| formula | symmetry | system | theory | remark | effective activation energy for diffusion along c via the Ti antisite-vacancy pair at 300 °C (formation + migration) [eV] |
|---|---|---|---|---|---|
| Al3Ti | I4/mmm | 0.2 at.% excess Ti, D022 structure | r2SCAN + dilute-defect thermodynamics | this method missed its lab check on diffusion in compounds; uses lower magnetic states in which it wasn't relaxed | 3.66 |